At the PBE level, NbTiHf2N4 [Pmn21] shows a calculated bandgap energy of 0.00 eV.

At the PBEsol level, K3Sb2Cl9 [P321] (-1.5% biaxial strain in the (0001) plane) shows a calculated bandgap energy of 2.27 eV.

According to B3LYP, Ca3AsSb [Pmm2] (+1% (001) biaxial strain) has a calculated bandgap energy of 1.77 eV.

At the optB88-vdW level, W3Ta2Ti [P2/m] (+1.2% (100) biaxial strain) shows a calculated bandgap energy of 0.00 eV.